Computed values

Crystal  Space group  System  Functional  Result
Ti6CoSb2  P-62m  neutral Sb vacancy, 27-atom cell, from the pure elements  DFT-r2SCAN  formation energy 4.01 eV
Hf5Rh4Zn  P4/mmm, tetragonal  -  TASK  density of states within about 0.4 eV of the Fermi level 0.636 states/eV per atom
TaPdTe2  P21/c, monoclinic  sheet, 2 monolayers  rVV10  cleavage energy 0.50 J/m²
BeZnTe2 (11-20)  P3m1, trigonal  8.2 Å thin film  PBEsol+D3(BJ)  ionization energy 5.43 eV
Ba3FeBi2O9  P-3m1  neutral O interstitial, 30-atom cell, from the pure elements  DFT-r2SCAN  formation energy 1.26 eV
ScVAu4  P4/mmm  neutral V vacancy, 24-atom cell, from the pure elements  PET-OMat-S (machine-learned potential)  formation energy 0.80 eV
Ti3SnC  Pm-3m, cubic  -  rSCAN  density of states within about 0.4 eV of the Fermi level 1.123 states/eV per atom
Y2AgSe (1 1 0)  Cmcm, orthorhombic  7.8 Å thin film  DFT-r2SCAN  surface energy 1.20 J/m²
Ti4CdAg  Pmmn, orthorhombic  -  DFT-PBEsol  volume 17.1 Å³ per atom
Cs3AgF4  Immm, orthorhombic  -  SevenNet-0 (machine-learned potential)  formation energy -2.21 eV per atom
Nb2W3Mo4 (11-20)  P-3m1, trigonal  8.9 Å thin film  DFT-r2SCAN  mean distance to the nearest neighbour 2.665 Å; distance between the film's outermost nuclei 6.780 Å; shortest distance between two atoms 2.624 Å
InAl4GaSe5S  Cm, monoclinic  -  r2SCAN-L  calculated band gap 1.50 eV